r²SCAN predicts that Mn22GeC6 in P-1, No. 2 has an electronic DOS at the Fermi energy of 0.59 per eV per atom.

r2SCAN+rVV10 predicts that CsRbYb2P2 in P4mm has a conduction-band effective mass of 0.51 m_e.

r2SCAN+SOC gives TiOS in P21/m a spin splitting of the valence band of 0.00 meV, a valence-band spin-splitting coefficient α of 0.00 eV Å, a spin splitting ΔCB of 0.00 meV and a conduction-band spin-splitting constant α of 0.00 eV Å.

r²SCAN gives La4Zn2O in I4/mmm a principal component of the electric field gradient at the zinc site of 5.22 ×10²¹ V/m², a quadrupole asymmetry parameter for zinc of 0.00, a magnitude of the Zn quadrupole coupling constant of 15.4 MHz, a highest ν_NQR(Zn) of 4.62 MHz, a principal component of the electric field gradient at the oxygen site of 2.90 ×10²¹ V/m² and a quadrupole asymmetry parameter for oxygen of 0.00.

r2SCAN+rVV10 shifted to the HSE06 gap gives K2CoTiS4 in Fddd, No. 70 a refractive index along the a axis at 589 nm of 2.52, an index of refraction for b-polarized light (589 nm) of 2.12 and a refractive index n in the crystallographic c direction at λ = 589 nm of 2.06.

r²SCAN predicts that Cu2ZrTeS2 in C2/m has a Te 5p-band center vs. VBM (occupied states) of -3.65 eV, an occupation n_3p per S atom of 4.7 and a S 3p-band center vs. VBM (occupied states) of -4.23 eV.

r2SCAN+rVV10 gives GaSn2Bi in P4/mmm, No. 123 a L* value of 91, a CIELAB a* of 1, a CIELAB b* (+ yellow, − blue) of 0.00 and a CIELAB chroma C* of 1.

r²SCAN gives Sc6NbAl3 in P2_1/m, No. 11 a saturation magnetization of 0.034 T and a spin polarization P at the Fermi energy of 11 %.

r²SCAN predicts that Ca5MgIn6 in Immm, No. 71 has a principal component of the electric field gradient at the magnesium site of -0.48 ×10²¹ V/m², a quadrupole asymmetry parameter for magnesium of 0.88, a magnitude of the Mg quadrupole coupling constant of 2.30 MHz and a highest ν_NQR(Mg) of 0.621 MHz.

r²SCAN gives Sr2Pd2Ga in Fdd2 an optical reflectivity R at 450 nm of 42 %, an optical reflectivity R at 550 nm of 56 %, an optical reflectivity R at 633 nm of 59 % and an optical reflectivity R at 650 nm of 60 %.

HSE06 predicts that FeSnF6 in P-1 has a theoretical E_gap of 2.51 eV.

r²SCAN gives Hf2Mn4Al3C3 in C2/c, No. 15 a nearest-neighbour bond length d(Mn–C) of 1.98 Å, a nearest-neighbour bond length d(Hf–C) of 2.25 Å and a dNN(Al–Al) of 2.59 Å.

r²SCAN gives URhGeO in P4/nmm, No. 129 a saturation magnetization of 0.45 T and a spin polarization P at the Fermi energy of 69 %.

r²SCAN predicts that ordered AgTe0.5S0.5 in C2, No. 5 has an Ag 4d PDOS at EF (states/eV/Ag atom) of 0.13, a Te 5s PDOS at EF (states/eV/Te atom) of 0.013, a Te 5p PDOS at EF (states/eV/Te atom) of 0.62 and a S 3p PDOS at EF (states/eV/S atom) of 0.38.

r²SCAN gives YSc2Mg in P4mm, No. 99 an Y atomic magnetic moment μ(Y) of -0.27 μB.

r²SCAN predicts that CaMnNb2N4 in Cmcm, No. 63 has a maximum ρλ over the transport axes of 577 ×10⁻¹⁶ Ω m².